DD-PBE0 predicts that interstitial H in amorphous InGaZnO4 of low density (4.75 g/cm³) (168-atom sample no. 8) (remark: a learned potential made the glass; not checked against measurements) has a +1/-1 charge-state transition level measured downward from the CBM (each charge at its preferred site, non-hydride configurations excluded at -1) of -0.18 eV and an energy of the conduction band minimum relative to the (+1/-1) transition level, between each charge state's most favourable site of 0.20 eV.